Within RPBE, NiSi (MnP prototype), (101) twin boundary, C interstitial (one solute atom per 1.01 nm²) (remark: not checked against measurements; the fracture surfaces are metastable) is found to have a Δ(2γ_int) per solute atom in the Rice-Wang model, solute in the as-cleaved position (negative = embrittling) of -0.93 eV.
Within rev-vdW-DF2, the reaction MoO2Br2* + Si* → MoO2Br* + SiBr* on Si-terminated tetragonal MoSi2(112) precovered with 12.1 O per nm² (1.24 nm² cell) (remark: this method missed its lab check on clean surfaces' barriers; the layer has a lower arrangement that the search missed; the barrier may be too high, as the path starts above the reactants' lowest state; the saddle has no imaginary mode on a rigid slab; the surface itself rearranges; the layer rearranges into a higher form than its reference, and a lower one may exist; may include a further rebuilding of the surface; the clean surface was searched harder than the layer; it binds differently on the clean surface) is found to have a TS energy shift, covered minus clean surface, gas-referenced of 4.51 eV.
The etch step *HfCl2 + HCl(g) → *HfCl2-Cl + H (on 1 O) (HCl splitting its H-Cl bond) on chlorinated m-HfO2(-111) with 2.3 terminal and 6.9 bridging Cl per nm² (at a site where one Hf atom starts bonded to O at 1.98, O at 2.03, O at 2.06, O at 2.17, O at 2.31, Cl at 2.42, Cl at 2.73 Å, 1.31 nm² cell) was studied in HSE06-D3(BJ)//r²SCAN+rVV10 (remark: not checked against measurements; includes the strain of a crowded layer), where its ΔE‡ relative to the adsorbed state equals 2.17 eV, its TS energy relative to separated reactants equals 1.85 eV, its reverse barrier equals 0.19 eV and its overall activation energy, taken as the largest climb from any state to a later one equals 2.17 eV.
tetrakis(dimethylamido)hafnium(IV) on the bare (0001) face of titanium (coverage 0.84 per nm², intact) was studied in rev-vdW-DF2 (remark: the same calculation in r2SCAN+rVV10 missed its lab check; the program warned about an electronic state; may include a change of the slab's magnetic state; at best metastable, as a reacted form is lower in r2SCAN+rVV10), where its adsorbate binding energy Eb (more negative = stronger binding) equals -3.37 eV.
Within r2SCAN, an O atom (bonded to 1 In, 1 Ga and 2 Zn; 3.04 Å from the defect) at interstitial H (charge -1; as H on metal; nearest metals In at 1.7 Å, In at 2.1 Å, Zn at 2.5 Å, In at 3.2 Å and In at 3.4 Å) in amorphous indium gallium zinc oxide with an atomic ratio of In:Ga:Zn = 2:1:1 (remark: such values missed their lab check; a learned potential made the glass; usually not the lowest form at this charge; includes a lasting rearrangement of the glass) is found to have a C_Q(¹⁷O) of 3.79 MHz and a quadrupolar asymmetry parameter ηQ of 0.51.
Within scalar-relativistic r²SCAN, an isolated neutral Nb–Te atom pair (lowest electronic state found) is found to have an E_HOMO at R = 0.35 Å of -4.99 eV, an E_HOMO at R = 0.4 Å of -3.82 eV, an E_HOMO at R = 0.45 Å of -3.85 eV, an E_HOMO at R = 0.5 Å of -4.74 eV, an E_HOMO at R = 0.6 Å of -3.49 eV and an E_HOMO at R = 0.7 Å of -3.55 eV.
polar orthorhombic (Pca21) HfO2 with La on 6.25% of the cation sites and compensating vacancies on 1.56% of the O sites ((111) film at 0% biaxial strain, one quasi-random Hf30La2O63 cell) was studied in LDA (remark: not checked against measurements), where its tr(ε^S)/3 (static, relative) equals 22.1, its clamped out-of-plane dielectric constant of the film (static) equals 22.2, its mean high-frequency relative permittivity equals 5.14, its static k value along the long a-axis at fixed strain equals 19.8, its εb at fixed strain (static) equals 23.7 and its εc at fixed strain (static, polar axis) equals 22.7.
Within ωB97M-V/SMD//B3LYP-D4, Si-Si scission by HF(aq) (Si model cluster: SiH2(OH)-Si(SiH3)3) (3 further explicit waters, etchant at 1 mol/L, associative path) (remark: this method missed its lab check) is found to have a G(reactant complex) − G(separated reactants) at 25 °C of 19.3 kJ/mol, a G(TS1) − ΣG(isolated reactants) at 25 °C (Si–F bond formation and 2 H transfers) of 52.6 kJ/mol, a ΔG of the first intermediate (adduct) vs. separated reactants at 25 °C of 48.2 kJ/mol, a ΔG(IM2) relative to isolated reactants (bond cleaved, new group on central atom, T = 25 °C) of 38.7 kJ/mol and a Gibbs free energy change from the separated reactants to the product complex at 25 °C of -86.0 kJ/mol.